First-principles data

niobium disulphide (NbS2) in I4_1/amd, (001) surface, 11.9 Å thin film by r2SCAN (remark: doubtful) → electronic DOS in a window of about ±0.2 eV centered on the Fermi energy 0.341 states/eV per atom
Pt4S2Se3Te3 in P3m1 by LDA → electronic DOS in a window of about ±0.4 eV centered on the Fermi energy 0.329 states/eV per atom
HfSeTe in P-3m1, nanosheet, 1-layer by PBE+D3(BJ) → avg. NN distance rNN 2.740 Å, thickness between the outermost atoms 3.369 Å, unit cell dimension a 3.817 Å
Ga2InO6Sc in R3 by r2SCAN → θD^el 564.3 K
(010) AsIn3PSb surface in Imm2, 4.4 Å thin film by PW91 (remark: doubtful: it includes the strain energy of another functional's geometry) → specific surface energy 0.4 J m⁻²
S3SeZn4 in Pm, substitutional Ga impurity at the Zn site (GaZn) (site 3 of 4), with 12.5% gallium by WC → calculated largest gap near EF 1.159 eV, calculated HOMO-LUMO energy gap ΔEHL 0.000 eV
TiPdSi2 in Pmc21 by WC → calculated VBM–CBM gap 0.0 eV
AlN in F-43m, (110) surface, 15.6 Å film by PBE → specific surface energy 2.2 J m⁻²
C4Cs4PdPt in P-3m1, substitutional Cu impurity at the Pd site (CuPd), 1 out of 4 by HSE06 → calculated largest gap near EF 1.547 eV, calculated HOMO-LUMO energy gap ΔEHL 0.000 eV, largest single-site spin moment (m_max) 0.031 μB
iron thioindate (FeIn2S4) in I4_1/amd, substitutional Br impurity at the S site (BrS), 1 out of 16 by PBEsol → unit cell dimension a 7.459 Å, c lattice constant 10.56 Å, average nearest-neighbor distance at the doped site 2.450 Å, ΔV_atom/V_atom 1.480 %
Cs2PbCdCl6 in P4/mmm by PBE → unit cell dimension a 7.770 Å, c lattice constant 5.605 Å
Al3AsGaPSb2 in Pm by PBE+D4 (remark: doubtful: the pseudopotential, basis or grid may have caused an error) → maximum zone-centre vibrational frequency of the computational cell 408.9 1/cm
C2NTaZr2 in I4/mmm by PET-MAD-S 1.6 (machine-learned potential) → elastic stiffness constant C44 122.8 GPa, Voigt-Reuss-Hill Poisson ratio ν_VRH 0.223, longitudinal wave velocity of the polycrystalline aggregate 6.787 km s⁻¹, transverse elastic wave velocity in the polycrystal 4.054 km s⁻¹, θD^el 580.7 K
Al2AsP in P-4m2 by PET-MAD-S 1.6 (machine-learned potential) → volume per atom 22 A^3/atom
Ge3O8Si in P2/m by r2SCAN → unit cell dimension a 4.354 Å, cell parameter along the b axis 2.827 Å, c lattice constant 8.726 Å, density 5.783 g/cm3, avg. NN distance rNN 1.835 Å, lattice parameter β (conventional cell) 90.36 deg
AlAs6B5 in Pm, neutral As monovacancy (VAs) (site 4 of 6), 24 atoms/cell by HSEsol → calculated largest gap near EF 0.277 eV, calculated HOMO-LUMO energy gap ΔEHL 0.000 eV